First-principles data

Formula  Symmetry  Method  Magnetization M [μB per atom]
Ba12Zn11PdZr2S28  Fmm2, #42  HSEsol  0.00
SrCaZn2O4  P21/m  r²SCAN  0.00
RbBaHfTaO6  Cmcm, #63  r²SCAN  0.00
Pt4B3  C2/c, #15  r²SCAN  0.00